Task: estimate the r2SCAN with semicore states result for an O atom (bonded to 2 Ga and 1 Zn at 1.79 to 2.11 Å) in amorphous oxide with a metal composition of In:Ga:Zn = 1:1:2 (quenched sample no. 6, free of defects) (remark: such values missed their lab check; a learned potential made the glass).
Answer: ¹⁷O C_Q -6.24 MHz

Q: What does a collision-limit estimate on CCSD(T)//PBE0-D3(BJ) give for the gas-phase reaction Y(OMe)3 → Y(OMe)2 + OMe (remark: not checked against measurements)?
A: The log10 of an upper bound on the high-pressure rate constant in s⁻¹ at 200 °C is -33.6, the log10 of an upper bound on the high-pressure rate constant in s⁻¹ at 300 °C is -24.7 and the log10 of an upper bound on the high-pressure rate constant in s⁻¹ at 400 °C is -18.4.

Task: estimate the r2SCAN with semicore states result for an In atom (bonded to 5 O at 2.01 to 2.27 Å) in a-InGaZnO4 at a low density of 4.75 g/cm³ (quenched sample no. 4, free of defects) (remark: such values missed their lab check, which had only other elements; a learned potential made the glass).
Answer: ¹¹⁵In C_Q -201 MHz

Q: What does ωB97M-V//r2SCAN+rVV10 give for the reaction C-H* + RuO4 → C-(RuO4·H)* at a full inhibitor layer of octylphosphonic acid (bound by OctPO3H2 + OH* → PC8H18O3* + H2O; 0.7 per nm²) on methylated amorphous SiO2 with 2.8 × 10¹⁴ Si-CH3/cm² and 1.4 × 10¹⁴ OH/cm² (SiOCH model) (supercell area of 1.45 nm²) (remark: not checked against measurements; one patch of a glass that a learned potential made; the slab may have a lower form)?
A: The E(adsorbed products) − E(separated reactants) is -2.19 eV.

Q: What does HSE06//r2SCAN+rVV10 give for hydroxylated monoclinic HfO2(001), with 7.6 bridging OH per nm², after adsorbing 1.9 HCl per nm² (1.05 nm² cell)?
A: The modification-induced vacuum level shift, measured against the potential deep inside the slab is 0.46 eV.

Task: estimate the r2SCAN+rVV10 result for the etch step (*N)2SiF2 + HCOOH(g) → (*N)SiF2(OCHO) + *NH (HCOOH breaking the Si-N back bond; once the site has reacted with 1 HF; the site also has a dative bond to *NH2) on NH2/NH-terminated β-Si3N4(0001) (6.0 NH2/nm², 6.0 NH/nm²) (in-plane cell area of 1.50 nm²) (remark: so low a frequency is only rough).
Answer: lower bound on the imaginary frequency of the transition state 165 1/cm

Task: estimate the TASK on r2SCAN+rVV10 geometries result for tantalum-doped 2H-WSe2 (P63/mmc) at a doping level of 3.2×10²⁰ atoms/cm³ (2% W-site substitution) (layered bulk, neutral dopants in a periodic supercell, undoped r2SCAN+rVV10 lattice parameters, without SOC) (remark: the same calculation in HSE06 missed its lab check).
Answer: conductivity effective mass of the undoped host with the same number of holes in the rigid-band model 0.819 mₑ and unscreened Drude plasma frequency of the pure host with equivalent rigid-band hole doping 0.737 eV

Q: What does RPBE on r2SCAN geometries give for Mn_{Sc} in scandium trialuminide (Al3Sc) (#221) (remark: not checked against measurements)?
A: The Mn impurity formation energy, referenced to bulk Mn and bulk Sc is 1.71 eV.

Task: estimate the RPBE//rev-vdW-DF2 result for SiHI3(ads) on CoSi(100) with Co/Si termination (remark: the same calculation in rev-vdW-DF2 missed its lab check; an adsorbate has partly split; some starts fell apart, so it may be short-lived).
Answer: adsorbate binding energy (negative = attractive) -1.23 eV and energy of formation from HI(g), SiH4(g) and H2(g) -3.04 eV

Task: estimate the r2SCAN+rVV10 result for an unsupported (100) nanosheet comprising 6 cationic layers of antipolar Pbca-Hf0.5Zr0.5O2 (indices based on a 10.0 × 5.2 × 5.1 Å unit cell, alternating Hf/Zr layers, 2 NH substituted for O per 27 Å² on each side) (remark: not checked against measurements; sensitive to the arrangement of H).
Answer: absolute difference in E_vac between the top and bottom surfaces 0.00 eV and ionisation energy minus that of the adsorbate-free film (taken from the bulk valence band edge, mean of both sides) -1.54 eV

Task: estimate the rev-vdW-DF2 result for Mo in place of one Si atom 3.5 Å below the Ni-terminated δ-Ni2Si(100) surface (axes b < a < c) (remark: metastable, as a structure with a displaced host atom lies lower).
Answer: Mo z-coordinate relative to the top atoms of the clean slab (positive towards vacuum) -3.71 Å, shift of Mo from its lattice site 0.20 Å, distance between Mo and the closest Ni atom 2.41 Å, net charge on molybdenum (Bader partitioning) 0.69 e and largest shift in a host atom's position 0.30 Å

Task: estimate the r2SCAN+rVV10 result for the reaction AlCl3(g) → AlCl2* + Cl* (dissociative adsorption) at the two atoms of one dimer (bare Si and bare Si) on otherwise Cl-covered Si(001)-2×1 (2.36 nm² cell).
Answer: TS bond length of the new Al-Si bond 2.47 Å, TS bond length of the new Cl-Si bond 2.10 Å and TS bond length of the scissile Al-Cl bond 3.03 Å

Q: What does r2SCAN+rVV10 give for a freestanding anatase (I41/amd) TiO2 (101) slab with 4 cation layers (2×1 supercell, 2 HF adsorbed on each surface per 39 Å² cell) (remark: not checked against measurements)?
A: The γ_surf (mean of both faces, relative to the crystal and free HF at 0 K) is -0.4 J m⁻² and the integral adsorption energy per HF, starting from the uncovered film (negative for exothermic uptake) is -1.453 eV.

Q: What does RPBE on r2SCAN geometries give for Zr vacancy in amorphous ZrB2 (mean value over the sites sampled) (remark: not checked against measurements; a learned potential made the glass; sites were chosen for an easy hop of the host's atom)?
A: The E_m (adjacent Zr atom into the vacancy) is 1.33 eV.

Task: estimate the HISS result for W_{i} in hexagonal gallium nitride (spin state with total moment 1 μB for defect charge +3 and 2 μB for defect charge +2, metastable form of the defect at charge +3) (remark: the carrier changes its orbital on the way; such barriers missed their lab check, and real ones can be far lower).
Answer: classical electron capture barrier at charge +3 from the configuration coordinate diagram 0.97 eV, Marcus barrier for electron capture in charge state +3 1.12 eV and Marcus hole-capture barrier, q = +2 0.30 eV

Task: estimate the r2SCAN+rVV10 result for dimethylaluminum chloride on clean AlN(10-10) (intact molecule, surface coverage 1.08 nm^-2) (remark: not checked against measurements; counts from the monomer, though the vapour can be largely dimers; at best metastable, as a reacted form is lower in r2SCAN+rVV10).
Answer: electronic adsorption energy ΔE_ads, exothermic negative -3.48 eV

Task: estimate the r2SCAN+rVV10//rev-vdW-DF2 result for the reaction chain-C6* → 2 CCC* on Rh(211) (chain-C6: a chain of bare carbon atoms) (remark: the same calculation in rev-vdW-DF2 missed its lab check; the slab's lower magnetic state isn't used).
Answer: forward activation barrier from the adsorbed reactant 1.37 eV

Task: estimate the transition-state theory on HSE06-D3(BJ)//r2SCAN+rVV10 (no better than guessing on published processes) result for the initial uptake of tetrakis(dimethylamido)molybdenum with no inhibitor on amorphous Si3N4 with 4.3 NH2 and 4.3 NH per nm² versus amorphous SiO2 with 4.1 OH per nm² (precursor at 10 Pa) (remark: r2SCAN+rVV10 missed its lab check on sticking probabilities; first steps on ideal surfaces, not a film's selectivity; one patch of a glass that a learned potential made; the reference surface relaxed to a lower form; the slab has a lower form; this approach missed its lab check on selectivity; uptake on SiO2 may be too high).
Answer: log10 of the ratio of the uptake rate on Si3N4 to that on SiO2 at 150 °C -4.6, log10 of the ratio of the uptake rate on Si3N4 to that on SiO2 at 250 °C -5.0 and log10 of the ratio of the uptake rate on Si3N4 to that on SiO2 at 350 °C -5.3

Task: estimate the PBE0-D3(BJ)//ωB97X-D3(BJ) result for the gas-phase dissociative ionization e⁻ + SnH2(NH2) → SnH(NH2)⁺ + H + 2 e⁻ (remark: not checked against measurements).
Answer: thermodynamic threshold energy at 0 K 9.91 eV

Q: What does PBEsol give for polar orthorhombic (Pca21) Hf0.5Zr0.5O2 with Ti on 6.25% of the cation sites ((001) film at 0% biaxial strain, one quasi-random Hf15Zr15Ti2O64 cell, lowest unconstrained path found for polarization reversal in 32 formula units) (remark: not checked against measurements)?
A: The energy barrier for polarization reversal is 30.1 meV per formula unit.

Task: estimate the transition-state theory on rev-vdW-DF2//r2SCAN+rVV10 result for the reaction [C2H3O2]H* + Hf(NMe2)4 → [C2H3O2]Hf(NMe2)3* + HNMe2 (Hf(NMe2)4 = tetrakis(dimethylamido)hafnium) at a full inhibitor layer of acetic acid (bound by AcOH + OH* → C2H3O2* + H2O; 3.9 per nm²) on OH-terminated amorphous Ta2O5 (4.7 OH nm⁻²) (cell footprint 1.27 nm², gas pressure set to 10 Pa) (remark: not checked against measurements; an upper limit; one patch of a glass that a learned potential made; the slab has a lower form; with estimated vibrations).
Answer: log10 of the fraction of impinging molecules that react at 250 °C 0.0

Task: estimate the PBE0-D3(BJ)/SMD//B3LYP-D4 with 12 explicit outer waters result for the displacement of 2 H2O from [Ni(H2O)6]²⁺(aq) by C2O4²⁻(aq) to form [Ni(C2O4)(H2O)4](aq) (ligand, in any protonation state: oxalate) (remark: the same calculation in ωB97M-V/SMD missed its lab check; the method's mean absolute error on like measurements is 2.2 log units).
Answer: log10 of the complex formation constant at 25 °C 9.4

Q: What does r2SCAN give for Ru self-diffusion along the Σ7 (0001) twist grain boundary in hcp Ru (remark: this method missed its lab check)?
A: The energy of formation of a Ru vacancy is 1.89 eV and the formation energy of the Ru self-interstitial atom (SIA) is 4.71 eV.

Task: estimate the r2SCAN+rVV10 result for initially bare RuAl(110), after adsorbing 1.0 F per nm² (1.00 nm² cell) (remark: r2SCAN+rVV10's magnetism here may be an artefact).
Answer: back bonds broken per computational cell 0.0